Computed values

[HSE06] monoclinic Cs2RbAg2GaS4 (space group P21/c, #14): theoretical bandgap = 3.18 eV
[DD-r²SCANH with spin-orbit coupling] monoclinic NaVWO6 (space group Cc, #9): theoretical bandgap = 4.07 eV
[HSE06] monoclinic PZT 75/25 (space group Cm, #8): theoretical bandgap = 4.01 eV
[HSE06] Na4Ni2Si23 (space group P42/mmc): theoretical bandgap = 0.00 eV
[HSE06] rhombohedral CdZnTe2 (space group R3m, #160): theoretical bandgap = 1.60 eV
[r²SCAN+rVV10] MgSiTe5 (space group I-4): theoretical bandgap = 1.42 eV
[rev-vdW-DF2] Na2N (space group Immm): theoretical bandgap = 0.00 eV
[HSE06] tetragonal TlAlSe2 (space group I4/mcm, #140): theoretical bandgap = 0.99 eV
[GW (G₀W₀@r²SCAN)] VO2F (space group P63/m), start: r²SCAN: theoretical bandgap = 5.05 eV
[HSE06] orthorhombic K3InSb2 (space group Ibam, #72): theoretical bandgap = 1.45 eV
[r²SCAN+rVV10] rhombohedral InGaAsP (space group R3m, #160): theoretical bandgap = 0.33 eV
[r²SCAN+U] rhombohedral AlCr12Rh7O48 (space group R3, #146): theoretical bandgap = 1.18 eV
[r²SCAN] tetragonal BaLa2PtO5 (space group P4/mbm, #127): theoretical bandgap = 2.71 eV
[HSE06] monoclinic Pb2Te3 (space group C2/c, #15): theoretical bandgap = 0.81 eV
[r²SCANh] trigonal Ta2V4O9 (space group P-3c1, #165): theoretical bandgap = 2.18 eV
[HSE06] tetragonal zirconium orthogermanate (space group I41/a, #88): theoretical bandgap = 5.78 eV